DFT results

hydroxylated monoclinic ZrO₂ (1̄11) facet with 4.5 μ-OH groups per nm², C atom (bonded to 2 C and F, and to Zr of the surface) of intact adsorbed hexafluorobutadiene, adsorbed at an areal density of 0.75/nm² by r²SCAN+rVV10 => lower end of the C–C bond-length range 1.44 angstrom, longest C–C bond length 1.51 angstrom, length of the C–F bond 1.46 angstrom, bond length between adsorbate C and surface Zr 2.42 angstrom, z coordinate relative to the highest non-hydrogen atom of the slab without adsorbate 0.8 angstrom